Calculated properties

r2SCAN+rVV10 predicts that layered hexagonal (held flat) GaN with Sr on 4.17% of the cation sites and Ti on 4.17% of the cation sites (stress-free, one quasi-random Ga44Sr2Ti2N48 cell) has an effective coordination number of N of 3.5 and a mean bond length of N of 1.953 Å.
ωB97X-D3(BJ) predicts that the gas-phase protolysis Nb(N(CH3)2)5 + N2H4 → Nb(N(CH3)2)4(NH2NH) + HN(CH3)2 has a Nb-N distance (reacting bond in the first reactant) of 2.03 Å, a Nb-N Mayer bond order (reacting bond in the first reactant) of 0.93, a Hirshfeld charge on the Nb in the first reactant of 0.85 e, a H-N distance (reacting bond in the second reactant) of 1.02 Å and a H-N Mayer bond order (reacting bond in the second reactant) of 0.99.
DD-PBE0 on HSE06 geometries gives the Mg–N complex (Mg<sub>Si</sub>–N<sub>C</sub>) in 4H-silicon carbide (4H polytype, charge 0, spin 1/2, on the hexagonal site of C and the quasi-cubic site of Si, about C1 symmetry, nucleus: C with 4 Si at 1.88 to 1.90 Å, 2.88 Å from the atom with the most spin, the lower in isotropic coupling's size of 2 such) an isotropic ¹³C hyperfine coupling a of 10.7 MHz, an axial ¹³C hyperfine coupling b (A∥ = a + 2b) of 6.61 MHz and a net spin on the atom (in its Voronoi cell) of 0.059 electrons.
r2SCAN+rVV10 on rescaled rev-vdW-DF2 geometries predicts that Zn substituted for one N atom in the top plane of the N-terminated ε-TaN(10-11) surface (Zn shifts off the site during geometry optimization) (remark: the same calculation in rev-vdW-DF2 missed its lab check on pure metals; metastable, as the impurity lies lower away from the site) has a substitution energy (Zn taken from solid Zn, N returned to gaseous NH3 minus 3/2 H2) of 2.31 eV and a segregation energy (from the like site 4.8 Å deep, negative if this site is favored) of -5.42 eV.
HSE06 on r2SCAN geometries gives an O atom (bonded to 3 In and 1 Ga; 3.58 Å from the defect) at interstitial H (charge +1; as a hydroxyl; nearest metals In at 2.6 Å, Zn at 2.7 Å, In at 2.8 Å, In at 2.8 Å and Ga at 2.9 Å) in amorphous oxide with a metal composition of In:Ga:Zn = 5:1:6 (remark: such values missed their lab check; a learned potential made the glass) a quadrupole coupling C_Q of ¹⁷O of 3.64 MHz.
r2SCAN+rVV10 predicts that a C atom (bonded to H, O and 2 C) of intact adsorbed iPrOH on amorphous HfO<sub>2</sub> with 6.7 F atoms/nm² (coverage 0.84 × 10¹⁴ cm⁻²) (remark: one small patch, and a learned potential made the glass; the surface is metastable, as it has a lower form; a bond of the surface opens) has a bond length C-H of 1.09 Å, a bond length C-O of 1.47 Å, a bond length C-C of 1.51 Å and a height above the adsorbate-free surface's top heavy atom of 0.6 Å.
rev-vdW-DF2 predicts that an ordered monolayer of the sulfonic acid C10H5F17O3S (R-SO3H → RSO3* + ½ H2, R = 1H,1H,2H,2H-perfluorodecyl) on clean tantalum (110) surface (surface density 3.72 molecules per nm², 2 in each cell) has a number of gauche bonds in the tails of 1 per cell, a mean number of bonds to the surface of 3 per molecule and a mean bond length from the molecule's O to the surface's Ta of 2.26 Å.
DFT-r2SCAN predicts that ruthenium monosilicide (RuSi) in Pm-3m, No. 221 (under (123)[11-1] shear, all other stress components relaxed) has a distance between the Ru-Si neighbours that the load stretches most (at 0% shear strain) of 2.523 Å, a distance between the Ru-Si neighbours that the load stretches most (at 1.4% shear strain) of 2.542 Å, a distance between the Ru-Si neighbours that the load stretches most (at 3.5% shear strain) of 2.571 Å, a distance between the Ru-Si neighbours that the load stretches most (at 7% shear strain) of 2.624 Å and a distance between the Ru-Si neighbours that the load stretches most (at 10.5% shear strain) of 2.684 Å.